Formula & System & Theory & Remark & s contribution to the local spin moment in the PAW sphere [electrons] & p component of the local spin magnetization in the PAW sphere [electrons] & Local d spin magnetization in the PAW sphere [electrons] \\
\hline
amorphous InGaZnO4 of low density (5.24 g/cm³) & In atom (neighbours O at 2.04, 2.11, 2.16 and 2.51 Å; nearest metal Zn at 3.05 Å; 1.94 Å from the defect) with the most spin in its sphere at an O vacancy with one H 4.1 Å away (charge 0; as H on metal; the missing O was bonded to 2 In and 1 Zn; the metals nearest to the vacant site are In at 1.8 Å, In at 1.9 Å, Zn at 2.2 Å, Zn at 2.5 Å and In at 3.5 Å) & r²SCAN & a learned potential made the glass; this form is never the stable one in HSE06 & 0.086 & 0.063 & 0.010 \\